{"formula": "silver (001) on Mn5Si3-type pentatitanium trisilicide (10−10)", "xc": "r2SCAN+rVV10", "interface separation energy [J m⁻²]": 2.41, "work of adhesion (lesser of the work of separation and twice the metal surface energy) [J m⁻²]": 2.41, "equilibrium contact angle [°]": 31, "interface distance d_int [angstrom]": 1.94}
{"formula": "largely disordered PtY on amorphous ZrO2", "xc": "DFT-r2SCAN", "remark": "a learned potential made the glass; this method failed its lab check", "effective work function (EWF) [eV]": 3.467}
{"formula": "cubic zinc selenide (110)/cubic indium phosphide (110)", "xc": "DFT-HSE06", "remark": "this method missed its lab check", "conduction band step from InP to ZnSe [eV]": 0.45}
{"formula": "Im-3m Nb(100) on Pca21 HfO2(100)", "xc": "r2SCAN+rVV10", "minimum interfacial distance [angstrom]": 2.05, "interface dipole (ID) [eV]": -0.20}
{"formula": "Ia-3 Lu2O3(110) on Fm-3m Li2Se(110)", "xc": "r2SCAN+rVV10", "work of separation per unit area [J m⁻²]": 1.03, "minimum interfacial distance [angstrom]": 1.85, "interface dipole (ID) [eV]": -1.52}
{"formula": "Pd₂As/6H-SiC (0001) metal-semiconductor junction", "xc": "DFT-r2SCAN", "specific interface energy γi [J m⁻²]": 0.96}
{"formula": "I4/m Ti5Te4(110) on P4mm BaTiO3(210)", "xc": "r2SCAN+rVV10", "minimum interfacial distance [angstrom]": 1.81, "interface dipole (ID) [eV]": 0.63}
{"formula": "AlB2-type ThNi₂ (10-11)/rhombohedral lithium tantalate (11-20) contact", "xc": "r2SCAN+rVV10 with HSE06 band edges", "remark": "this method failed a lab check: a barrier's change between two metals on one substrate", "Schottky barrier to the conduction band [eV]": 0.81, "Schottky barrier to the valence band [eV]": 4.43}
{"formula": "Pm-3m HfIr3(100) on I-42m Ag2ZnSnS4(001)", "xc": "r2SCAN+rVV10 with HSE06 band edges", "remark": "this method failed a lab check: a barrier's change between two metals on one substrate", "Schottky barrier to the conduction band [eV]": -0.01, "Schottky barrier to the valence band [eV]": 1.34}
{"formula": "TaTi on amorphous ZrO2", "xc": "DFT-r2SCAN", "remark": "a learned potential made the glass; this method failed a lab check: effective work function on HfO₂", "effective work function (EWF) [eV]": 3.829}
{"formula": "hexagonal zirconium (0001)/tetragonal germanium dioxide (110) contact", "xc": "r2SCAN+rVV10 with HSE06 band edges", "remark": "this method failed a lab check: a barrier's change between two metals on one substrate", "Schottky barrier to the conduction band [eV]": -0.06, "Schottky barrier to the valence band [eV]": 3.81}
{"formula": "P6422 TaSi2(10-10) on R-3m RbNdSe2(10-14)", "xc": "r2SCAN+rVV10 with HSE06 band edges", "remark": "this method failed a lab check: a barrier's change between two metals on one substrate; 4f levels left out", "Schottky barrier to the conduction band [eV]": 0.76, "Schottky barrier to the valence band [eV]": 1.75}
{"formula": "trichromium silicide/silicon (111) metal-semiconductor junction, with In segregated at the interface", "xc": "r2SCAN with HSE06 band edges", "remark": "this method failed its lab check", "Schottky barrier to the conduction band [eV]": 0.37, "Schottky barrier to the valence band [eV]": 0.74}
{"formula": "Rh(001) on YF3(010) (β-YF3 structure)", "xc": "r2SCAN+rVV10", "interface distance d_int [angstrom]": 2.29}
{"formula": "P-3m1 MgBr2(0001) on P-3m1 CaZn2P2(0001)", "xc": "r2SCAN+rVV10 with HSE06 band edges", "valence band step from CaZn₂P₂ to MgBr₂ [eV]": -4.03, "conduction band step from CaZn₂P₂ to MgBr₂ [eV]": -0.07}
{"formula": "Au on Si(001)", "xc": "DFT-r2SCAN", "specific interface energy γi [J m⁻²]": 0.43}
{"formula": "vanadium monoboride/β-Ga₂O₃ (010) metal-semiconductor junction", "xc": "DFT-r2SCAN", "specific interface energy γi [J m⁻²]": 2.65}
{"formula": "ScAg/α-Ga₂O₃ (0001) metal-semiconductor junction", "xc": "DFT-r2SCAN", "specific interface energy γi [J m⁻²]": -5.73}
{"formula": "monolayer MoSe2 on Pb(100)", "xc": "r2SCAN+rVV10", "unrelaxed separation energy per unit area [J m⁻²]": 0.375, "vertical distance between the monolayer and the surface [angstrom]": 3.331, "contact work function [eV]": 3.984, "vacuum-level shift ΔE_vac upon sheet adsorption [eV]": 0.357}
{"formula": "largely disordered Zr₃Cr deposited on alumina, interfacial oxygen 7 nm⁻²", "xc": "DFT-r2SCAN", "remark": "a learned potential made the glass", "electrode work function (WF) after interface cleavage [eV]": 3.287}
{"formula": "WTeSe on GeSe", "xc": "r2SCAN+rVV10 with HSE06 band edges", "remark": "this method failed a lab check: barrier for holes", "valence band step from WTeSe to GeSe [eV]": 0.413}
{"formula": "orthorhombic yttrium fluoride (101) on cubic iron (110)", "xc": "r2SCAN+rVV10", "remark": "this method missed its lab check", "film's out-of-plane static permittivity": 12.1}
{"formula": "Y in place of Ni at the interface of NiSi(101) on Si(111)", "case": "1.95×10¹⁴ per cm²", "xc": "DFT-r2SCAN", "remark": "another sort of site lies lower; a lone dopant may differ; an idealized interface; this method failed its lab check", "electron Schottky barrier height [eV]": 0.13, "p-type Schottky barrier height [eV]": 0.65}
{"formula": "γ′-Cu₃Al (100) on cubic zinc selenide (110)", "xc": "r2SCAN+rVV10", "minimum interfacial distance [angstrom]": 2.37, "interface dipole (ID) [eV]": 0.33}